Task: estimate the rev-vdW-DF2 result for the band of the O-H stretch of OH bonded to Si (one mode per cell) at the reacting site after the step Zr-O-H* + HfCl4 → Zr-O-HfCl3* + HCl (earlier: ZrCl4 binds at O-H and loses Cl as HCl, then H2O replaces the grafted group's Cl with OH, releasing HCl (three times)) on Q³ α-cristobalite SiO<sub>2</sub>(101) surface (4.9 SiOH nm⁻²) (1.6 nm² surface cell) (remark: the product may have lower forms).
Answer: d<sub>avg</sub> of the bonds involved in the stretching mode 0.974 Å